## monoclinic Zn2Ti3O8 in C2/m, cadmium dopant on a zinc site, 1 of 4 replaced
DFT-r2SCAN results
substitution energy: 0.7 eV